{"compound": "MgCd4Se2Te3", "space_group": "R3m", "method": "HSE06", "mean atomic volume [Å³/atom]": 32.4}
{"compound": "Ga₂InP₂Sb", "space_group": "Cm", "method": "PET-OMAD-S (machine-learned potential)", "ΔE_f [eV per atom]": -0.23}
{"compound": "Si2GeSn", "space_group": "I212121", "system": "neutral Si-on-Ge antisite, 32-atom cell", "method": "HSE06", "calculated maximum gap around the Fermi energy [eV]": 0.788, "calculated electronic gap between occupied and empty levels [eV]": 0.788}
{"compound": "Nb₂Te", "space_group": "P4/nmm", "system": "I substitutional on Te, on 1 of 8 sublattice sites", "method": "rev-vdW-DF2", "remark": "doubtful: it includes the strain energy of another functional's geometry", "energy of substitution [eV]": 0.47}